compound & case & functional & remark & result \\
\hline
α-cristobalite SiO2(101) slab terminated by 4.9 single Si–OH groups per nm² of surface & etch step (*O)3Si(OH) + H2O(g) + NH3(g) → (*O)2Si(OH)2 + *OH + NH3(g) (H2O breaking the Si-O back bond, with NH3 as the proton's relay), 1.63 nm² supercell & HSE06-D3(BJ)//r2SCAN+rVV10 & - & computed thin-slab energy gap before the reaction step, taking surface states into account 7.75 eV; slab valence band maximum (VBM) including surface states, relative to vacuum, before reaction -9.19 eV; pre-reaction lowest unoccupied energy level of the slab with respect to vacuum -1.44 eV; computed E_LUMO − E_HOMO of the reacted thin slab (surface states counted, any gas product removed) 7.61 eV; vacuum-aligned highest occupied level of the product slab, free of gaseous products -9.10 eV; lowest unoccupied energy level of the slab relative to vacuum after the reaction step and removal of any gaseous product -1.48 eV \\
slab of Si(111) whose top-layer atoms are each capped with one F & etch step (*Si)2SiF2 + HCl(g) → (*Si)SiClF2 + *SiH (HCl breaking the Si-Si back bond; once the site has reacted with 1 F2), 1.15 nm² supercell & HSE06-D3(BJ)//r2SCAN+rVV10 & an adsorbed atom starts beneath the surface; its k-points omit Γ, so the gap may be too wide & computed thin-slab energy gap before the reaction step, taking surface states into account 1.90 eV; slab valence band maximum (VBM) including surface states, relative to vacuum, before reaction -7.34 eV; pre-reaction lowest unoccupied energy level of the slab with respect to vacuum -5.44 eV; computed band gap of the thin slab at the transition state, including surface states 1.90 eV \\